orthorhombic CaAuGa2 (space group Cmcm, #63) by r2SCAN -> elastic modulus c44 49.9 GPa, elastic modulus c55 60.5 GPa, elastic modulus c66 37.1 GPa